Computed values

We ran optB86b-vdW on r2SCAN geometries on dissolved Hf in ScAl (Pm-3m) (rich limits set by the pure elements or spontaneous vacancies, ignoring other compounds) (remark: the same calculation in r2SCAN missed its lab check; this route is in doubt) and found that its equilibrium activation energy of diffusion by Sc vacancies, from its most stable site (Sc-rich) is 3.40 eV and its equilibrium activation energy of diffusion by Sc vacancies, from its most stable site (Al-rich) is 1.83 eV.